## Sn2CGe [P-4m2], at 1.5 GPa
r²SCAN results
remark: without LO-TO splitting
top zone-centre optical mode: 489 1/cm

## In2SeS, sheet
LDA results
remark: without LO-TO splitting
top zone-centre optical mode: 283 1/cm